First-principles data

LDA run on GeMgO8V2 (space group C2/m, #12), compare: mixture finished: V0 (LDA) = 11.24 Å^3/atom, energy of formation ΔEf (DFT-LDA) = -2.535 eV per atom
LDA run on Ca3Ir2 (space group R-3, #148), compare: mixture finished: V0 (LDA) = 22.54 Å^3/atom, energy of formation ΔEf (DFT-LDA) = -0.212 eV per atom, highest LDA on-site magnetic moment = 0.00 μB
LDA run on K4Se6Zr3 (space group R-3m, #166), compare: mixture finished: V0 (LDA) = 25.72 Å^3/atom, energy of formation ΔEf (DFT-LDA) = -1.305 eV per atom
LDA run on Ni23Y6 (space group Fm-3m, #225), compare: mixture finished: V0 (LDA) = 13.03 Å^3/atom, energy of formation ΔEf (DFT-LDA) = -0.341 eV per atom, highest LDA on-site magnetic moment = 0.14 μB
LDA run on Hf3Te2Y2 (space group I4/mmm, #139), compare: mixture finished: V0 (LDA) = 23.89 Å^3/atom, energy of formation ΔEf (DFT-LDA) = -0.784 eV per atom
LDA run on Co3LaNi2 (space group P6/mmm, #191), compare: mixture finished: V0 (LDA) = 13.28 Å^3/atom, energy of formation ΔEf (DFT-LDA) = -0.088 eV per atom, highest LDA on-site magnetic moment = 1.32 μB
LDA run on V48Ga15BC16 (space group Pmm2), compare: mixture finished: V0 (LDA) = 11.36 Å^3/atom, energy of formation ΔEf (DFT-LDA) = -0.481 eV per atom
LDA run on LuO2Sc (space group R-3m, #166), compare: mixture finished: V0 (LDA) = 15.09 Å^3/atom, energy of formation ΔEf (DFT-LDA) = -3.202 eV per atom